Simulation summary

At the HSE06 hybrid DFT level, BaCaZrSnO6 [F-43m] shows a theoretical band gap of 5.65 eV.

At the r2SCAN+rVV10 level, In₃SeCl₇ [P3m1] shows a theoretical band gap of 3.08 eV.